compound & system & theory & CQ(¹¹B) [MHz] & local spin population from Voronoi analysis [electrons] \\
\hline
cubic boron nitride & vanadium-on-B substitution, charge 0, spin 1, about Td symmetry, nucleus: B with 4 N at 1.56 to 1.57 Å, 4.42 Å from the atom with the most spin, mean of 12 alike & HSE & 0.02 & 0.000 \\